DFT results

r2SCAN gives Rh4TaMg3 [Pmmm] a ρλ along the worst axis of 23.4 ×10⁻¹⁶ Ω m².
r2SCAN gives MgZr2Cu6 [P6/mmm] a ρλ along the worst axis of 15.0 ×10⁻¹⁶ Ω m².
r2SCAN gives Al2AuMgBa [Imm2] a ρλ along the worst axis of 18.3 ×10⁻¹⁶ Ω m².
r2SCAN predicts that CrB-type vanadium monoboride has a ρλ along the worst axis of 17.9 ×10⁻¹⁶ Ω m².
r2SCAN predicts that hafnium tin carbide [R-3m] has a ρλ along the worst axis of 29.5 ×10⁻¹⁶ Ω m².
r2SCAN gives Co13Y3B2 [P6/mmm] a ρλ along the worst axis of 23.7 ×10⁻¹⁶ Ω m² and a degree of transport spin polarisation of 49 %.
r2SCAN predicts that NiMnP [P-62m] has a ρλ along the worst axis of 51.1 ×10⁻¹⁶ Ω m².
r2SCAN predicts that Sn4Sr3Sb [I4/mcm] has a ρλ along the worst axis of 44.3 ×10⁻¹⁶ Ω m².
r2SCAN gives Sc5CuAg4 [P4/mmm] a ρλ along the worst axis of 12.9 ×10⁻¹⁶ Ω m².
r2SCAN gives Ir3MgSc4 [R-3m] a ρλ along the worst axis of 22.0 ×10⁻¹⁶ Ω m².
r2SCAN gives Sn2ZnCa2 [C2/m] a ρλ along the worst axis of 106 ×10⁻¹⁶ Ω m².
r2SCAN gives Sr2Cu4AgAs3 [P-4m2] a ρλ along the worst axis of 77.6 ×10⁻¹⁶ Ω m².
r2SCAN gives ZnMo [P2_1/m] a ρλ along the worst axis of 20.2 ×10⁻¹⁶ Ω m².
r2SCAN predicts that Rh5RuB4 [C2/m] has a ρλ along the worst axis of 15.4 ×10⁻¹⁶ Ω m².
r2SCAN gives Zn3Au4Sc2 [C2/m] a ρλ along the worst axis of 17.3 ×10⁻¹⁶ Ω m².
r2SCAN predicts that AuYSrSi3 [Fmmm] has a ρλ along the worst axis of 31.1 ×10⁻¹⁶ Ω m².
r2SCAN predicts that GaAuTi2 [Cmmm] has a ρλ along the worst axis of 24.8 ×10⁻¹⁶ Ω m².
r2SCAN gives CaSrBa [Fmm2] a ρλ along the worst axis of 57.8 ×10⁻¹⁶ Ω m².
r2SCAN gives Hf4CuSi3 [Pmm2] a ρλ along the worst axis of 30.8 ×10⁻¹⁶ Ω m².
r2SCAN gives FeCoIr2 [I-4m2] a ρλ along the worst axis of 10.2 ×10⁻¹⁶ Ω m² and a degree of transport spin polarisation of -6 %.
r2SCAN predicts that Zn8Ag2Cu [C2/m] has a ρλ along the worst axis of 12.1 ×10⁻¹⁶ Ω m².
r2SCAN gives Zn2IrTi5 [I4/mmm] a ρλ along the worst axis of 36.7 ×10⁻¹⁶ Ω m².
r2SCAN gives Ga2AuY2 [C2/m] a ρλ along the worst axis of 46.7 ×10⁻¹⁶ Ω m².
r2SCAN gives LaGaAl3 [I4mm] a ρλ along the worst axis of 15.7 ×10⁻¹⁶ Ω m².
r2SCAN gives Al16Pt3Sc4 [P4/mmm] a ρλ along the worst axis of 58.2 ×10⁻¹⁶ Ω m².
r2SCAN predicts that PdNi3TiZrHfAs4 [Pm] has a ρλ along the worst axis of 333 ×10⁻¹⁶ Ω m².
r2SCAN gives Lu2CTe [P6_3/mmc] a ρλ along the worst axis of 119 ×10⁻¹⁶ Ω m².
r2SCAN predicts that Cu3Pd2Sr3 [Cmcm] has a ρλ along the worst axis of 32.6 ×10⁻¹⁶ Ω m².
r2SCAN predicts that Co4NbTi5 [P4/mmm] has a ρλ along the worst axis of 21.7 ×10⁻¹⁶ Ω m² and a degree of transport spin polarisation of 27 %.
r2SCAN gives Zn5Mo4 [I4/mmm] a ρλ along the worst axis of 30.7 ×10⁻¹⁶ Ω m².
r2SCAN+rVV10 gives Ag4SbTe4 [C2/m] a ρλ along the worst axis of 129 ×10⁻¹⁶ Ω m².
r2SCAN predicts that Zn2RhBa [R3m] has a ρλ along the worst axis of 38.8 ×10⁻¹⁶ Ω m².